DFT results

crystal	symmetry	theory	result
triclinic C22H38O6	#1	r2SCAN+rVV10 shifted to the HSE06 gap	n_∞ 1.60; electronic dielectric constant 2.57; refractive index n (λ = 589 nm) 1.62; long-wavelength birefringence 0.084; refractive-index anisotropy at 589 nm 0.092; ν_d 60
monoclinic Pd4Cu5Au2	#12	DFT (r2SCAN)	density of electronic states at ε_F 0.34 per eV per atom